crystal, system, functional, "distance from the Mn atom to its nearest neighbour, O (charge -1) [Å]", displacement of the Mn atom from the lattice site (charge -1) [Å], "distance from the Mn atom to its nearest neighbour, O (charge -2) [Å]", displacement of the Mn atom from the lattice site (charge -2) [Å]
zircon-type ZrSiO4, manganese-on-silicon substitution, r2SCAN meta-GGA, 1.82, 0.00, 1.89, 0.00